We ran MACE-MPA-0 (machine-learned potential) on CoNiGe4 in R-3m and found that its average volume per atom is 16 A^3/atom.